Simulation summary

r2SCAN+rVV10 on rev-vdW-DF2 geometries gives an ordered monolayer of the alkyne C20H38 (R-C≡CH → RCC* + ½ H2, R = octadecyl) on bare Al(111) (4.15 molecules per nm², 2 per cell) (remark: not checked against measurements; a thicker slab binds a little more weakly) a reaction energy per molecule (from the uncoated surface and the gas, negative if favourable) of -1.97 eV. r2SCAN+rVV10 on rev-vdW-DF2 geometries predicts that an ordered monolayer of the alcohol C8H18O (R-OH → RO* + ½ H2, R = octyl) on bare (110) surface of RuAl (3.19 molecules per nm², 2 per cell) (remark: not checked against measurements; r2SCAN+rVV10's magnetism here may be an artefact) has a reaction energy per molecule (from the uncoated surface and the gas, negative if favourable) of -1.65 eV and a work function of the uncoated surface of 4.82 eV. rev-vdW-DF2 predicts that an ordered monolayer of the alkene C10H20 (C-H* + R-CH=CH2 → C-CH2CH2R*, R = octyl) on diamond(111):H at full coverage (one H per topmost C atom) (4.56 molecules per nm², 1 per cell) (remark: not checked against measurements) has a reaction energy per molecule (from the uncoated surface and the gas, negative if favourable) of -0.97 eV and a reaction energy per area (from the uncoated surface and the gas, negative if favourable) of -4.4 eV/nm². rev-vdW-DF2 predicts that an ordered monolayer of the thiol C11H22S (R-SH → RS* + ½ H2, R = undec-10-enyl) on pristine Cu(100) (5.26 molecules per nm², 2 per cell) (remark: not checked against measurements; without the metal adatoms that real thiolates bind) has a reaction energy per molecule (from the uncoated surface and the gas, negative if favourable) of -2.23 eV and a reaction energy per area (from the uncoated surface and the gas, negative if favourable) of -11.8 eV/nm². optB88-vdW on rev-vdW-DF2 geometries predicts that an ordered monolayer of the carboxylic acid C3H6O2 (R-COOH → RCOO* + ½ H2, R = ethyl) on pristine Pt(111) (3.75 molecules per nm², 1 per cell) (remark: not checked against measurements) has a reaction energy per molecule (from the uncoated surface and the gas, negative if favourable) of -0.52 eV. r2SCAN+rVV10 on rev-vdW-DF2 geometries gives an ordered monolayer of the thiol C12H26S (R-SH → RS* + ½ H2, R = dodecyl) on bare Ti(0001) (5.39 molecules per nm², 2 per cell) (remark: not checked against measurements; r2SCAN+rVV10's magnetism here may be an artefact; without spin, though the layer may be magnetic) a reaction energy per molecule (from the uncoated surface and the gas, negative if favourable) of -3.98 eV. rev-vdW-DF2 gives an ordered monolayer of the alcohol C8H18O (R-OH → RO* + H*, R = octyl, H* on a surface anion) on bare RuO2(110) (5.1 molecules per nm², 2 per cell) (remark: not checked against measurements; r2SCAN+rVV10's magnetism here may be an artefact; protons moved, so the layer isn't quite the equation's product; without spin, though the layer may be magnetic) a reaction energy per molecule (from the uncoated surface and the gas, negative if favourable) of -2.01 eV and a reaction energy per area (from the uncoated surface and the gas, negative if favourable) of -10.2 eV/nm². BEEF-vdW on rev-vdW-DF2 geometries predicts that an ordered monolayer of the phosphonic acid C6H7O3P (R-PO(OH)2 → RPO3H* + H*, R = phenyl, H* on a surface anion) on bare (101̄0) surface of GaN (4.06 molecules per nm², 2 per cell) (remark: not checked against measurements; protons moved, so the layer isn't quite the equation's product) has a reaction energy per molecule (from the uncoated surface and the gas, negative if favourable) of -4.15 eV. r2SCAN+rVV10 on rev-vdW-DF2 geometries predicts that an ordered monolayer of the sulfonic acid C4H10O3S (R-SO3H → RSO3* + ½ H2, R = butyl) on pristine Ta(110) (3.72 molecules per nm², 2 per cell) (remark: not checked against measurements) has a reaction energy per molecule (from the uncoated surface and the gas, negative if favourable) of -3.02 eV and a work function of the uncoated surface of 5.02 eV. BEEF-vdW on rev-vdW-DF2 geometries predicts that an ordered monolayer of the carboxylic acid C7H5F9O2 (R-COOH → RCOO* + ½ H2, R = 1H,1H,2H,2H-perfluorohexyl) on pristine W(110) (2.36 molecules per nm², 1 per cell) (remark: not checked against measurements; a carboxylate has bent over, and binds through its carbon too) has a reaction energy per molecule (from the uncoated surface and the gas, negative if favourable) of -2.25 eV. optB88-vdW on rev-vdW-DF2 geometries gives an ordered monolayer of the alcohol C8H18O (R-OH → RO* + H*, R = octyl, H* on a surface anion) on bare tetragonal SrTiO3(001), SrO-ended (4.95 molecules per nm², 3 per cell) (remark: not checked against measurements) a reaction energy per molecule (from the uncoated surface and the gas, negative if favourable) of -2.16 eV. rev-vdW-DF2 gives an ordered monolayer of the amine C18H39N (R-NH2 → RNH2*, R = octadecyl) on clean β-Ga₂O₃(010) slab (1.46 molecules per nm², 1 per cell) (remark: not checked against measurements; the uncoated surface has a lower, rebuilt form) a reaction energy per molecule (from the uncoated surface and the gas, negative if favourable) of -3.34 eV and a reaction energy per area (from the uncoated surface and the gas, negative if favourable) of -4.9 eV/nm².